A vacant oxygen site adjacent to a scandium-on-zirconium substitution in monoclinic ZrO2 (P2_1/c) (charge +2, spin 1/2, on the O site with 3 Zr at a mean 2.09 Å, about C1 symmetry, nucleus: Zr with 7 O at 2.04 to 2.28 Å, 4.66 Å from the atom with the most spin) was studied in hybrid DFT (HSE06), where its ⁹¹Zr quadrupole coupling constant CQ equals -25.2 MHz, its asymmetry of the EFG tensor equals 0.43, its atomic spin population (Voronoi partitioning) equals 0.002 electrons and its spin-up minus spin-down p occupation in the atom's PAW sphere equals 0.001 electrons.